DFT results

formula & system & method & remark & result \\
\hline
hydroxylated α-cristobalite SiO$_2$(101) (single silanols, 4.9 OH/nm²) & surface O atom (bonded to Si, and to Sb of the adsorbate; 0.4 Å below the adsorbate-free surface's top heavy atom) beside the adsorbed product of the step O-Sb(OEt)2* + Se(SiMe3)2 → O-Sb(OEt)(Se(SiMe3))* + SiMe3(OEt) (earlier: Sb(OEt)3 binds at O-H and loses OEt as EtOH), 0.61 nm⁻² coverage & HSE06 ΔSCF on r2SCAN+rVV10 geometries & its lab check passed, but had no case like this; the product may have lower forms; less sure, as electrons probably drifted into a level that the hole pulls down & core-level O 1s binding energy (from the vacuum level of the adsorbate-free surface, calibrated to one measured line) 536.76 eV; core-level O 1s binding-energy shift (relative to the substrate's own line) -1.20 eV \\
hydroxylated hexagonal La$_2$O$_3$(0001) surface at a coverage of 10.0 OH nm⁻² & surface O atom (bonded to H and 2 La, and to Si of the adsorbate; donating an H bond to O; 0.2 Å above the adsorbate-free surface's top heavy atom) beside the adsorbed product of the step O-H* + Si2Cl6 → O-Si(SiCl3)Cl2* + HCl (SiCl3 = trichlorosilyl), 0.83 nm⁻² coverage & r2SCAN ΔSCF on r2SCAN+rVV10 geometries & its lab check passed, but had no case like this; one of several forms of this termination; the surface is metastable, as it has a lower form; the product may have lower forms; a little less sure, as it converged slowly & core-level O 1s binding energy (from the vacuum level of the adsorbate-free surface, calibrated to one measured line) 535.33 eV \\
bare Si(111), with adatoms and rest atoms (2×2) & O atom (bonded to C, and to Si of the surface; accepting an H bond from O) of intact adsorbed acetylacetone (enol), coverage 0.65 per nm² & PBEsol ΔSCF on r2SCAN+rVV10 geometries & the real surface's full reconstruction is left out; at best metastable, as a reacted form is lower & core-level O 1s binding energy (from the vacuum level of the adsorbate-free surface, calibrated to one measured line) 536.83 eV \\
hydroxylated monoclinic HfO2(-111), with 2.3 terminal OH, 2.3 bridging OH and 2.3 H2O per nm² & surface O atom (bonded to H and Hf, and to In of the adsorbate; accepting an H bond from O; 0.3 Å below the adsorbate-free surface's top heavy atom) beside the adsorbed product of the step O-H* + InMe3 → O-InMe2* + CH4, coverage 0.76 per nm² & HSE06 ΔSCF on r2SCAN+rVV10 geometries & its lab check passed, but had no case like this; the product may have lower forms & core-level O 1s binding energy (from the vacuum level of the adsorbate-free surface, calibrated to one measured line) 536.37 eV; core-level O 1s binding-energy shift (relative to the substrate's own line) 1.65 eV \\